{"compound": "2H-AlN", "system": "Zn_Al–O_N complex, charge +1, spin 1/2, about Cs symmetry, nucleus: Al with 4 N at 1.87 to 1.91 Å, 1.91 Å from the atom with the most spin, mean of 2 alike", "method": "r2SCAN on HSE06 geometries", "quadrupole coupling eQVzz/h of ²⁷Al [MHz]": 4.01, "net spin on the atom (in its Voronoi cell) [electrons]": -0.003}